Simulation summary

Formula, Case, Theory, Remark, ⁹¹Zr dipolar hyperfine term T (A∥ = a_iso + 2T) [MHz]
monoclinic zirconia, "(N_O + Mg_Zr) complex, charge +2, spin 1/2, on the O site with 3 Zr at a mean 2.09 Å, about C1 symmetry, nucleus: Zr with 7 O at 2.09 to 2.28 Å, 3.31 Å from the atom with the most spin", DD-PBE0 on HSE06 geometries, the isotropic part lacks core polarization, -2.86